Calculated properties

compound & case & theory & remark & net Mo GPC at 200 °C [atoms/nm²] \\
\hline
thermal ALD of Mo on Mo(111) from MoO2Cl2, then CH3OH & doses: 10 Pa for 2 s then 100 Pa for 10 s, with 5 s purges & a mean-field microkinetic model on rev-vdW-DF2 (worse than guessing on published processes) & this model missed its lab check; no growth of Mo; that may be false, as this functional puts deposition too far uphill & 0.00 \\